At the r2SCAN level, an In atom (bonded to 5 O; 3.81 Å from the defect) at an O vacancy holding one H (charge -1; as H on metal; the missing O was bonded to 1 In, 1 Ga and 1 Zn; nearest metals In at 1.5 Å, Ga at 1.6 Å, Ga at 2.6 Å, Ga at 3.5 Å and Ga at 3.6 Å) in amorphous form of InGaZnO₄ (remark: not checked against measurements; a learned potential made the glass; the structure isn't a minimum in HSE06; metals trap two of the electrons, and in HSE06 such forms are almost never as stable as charge +1; without the cell's charged background, about 0.2 eV higher per unit of positive charge; with the core hole its sign may differ) shows a ΔE_B(In 1s, initial state) with respect to the pristine-film In average of 0.10 eV and an initial-state In 1s core-level shift (CLS) from the same atom's binding energy in the pristine structure of 0.01 eV.
According to r2SCAN+rVV10, the etch step (*O)3Si(OH) + HF(g) + H2O(g) → (*O)2SiF(OH) + *OH + H2O(g) (HF breaking the Si-O back bond, with H2O as the proton's relay) on amorphous SiO₂ with an OH coverage of 4.1 nm⁻² (site with one Si atom initially bonded to four O atoms (1.59, 1.61, 1.64, 1.65 Å), 1.45 nm² surface cell) (remark: one patch of a glass that a learned potential made; one site of one small amorphous model; the surface is metastable, as it has a lower form) has a lower limit of the imaginary vibrational frequency at the transition state of 149 1/cm.